DFT results

DFT-r2SCAN gives BAs (F-43m) with Zn on 6.25% of the B sites (2.3×10²¹ cm⁻³) (periodic array of neutral dopants, at the undoped r2SCAN lattice, site symmetry -43m) (remark: not checked against measurements) an avg. NN bond length at the Zn atom of 2.268 Å, a displacement of the Zn atom from its ideal lattice site of 0.00 Å and a mean nearest-neighbour distance at the substitution site in the pristine host of 2.072 Å.